{"formula": "ordered CdTe0.25S0.25Se0.5", "sg": "Cm, monoclinic", "xc": "Stillinger-Weber (force field)", "G_VRH [GPa]": 29.09, "Hill-averaged Young's modulus [GPa]": 73.50, "max. Γ phonon freq. (computed cell) [cm^-1]": 347.7, "enthalpy of mixing ΔH_mix from the Cm end members Cd2SSe and Cd2TeSe [meV atom⁻¹]": 14.03, "ν_VRH": 0.264, "aggregate compressional wave velocity V_P [km/s]": 4.020}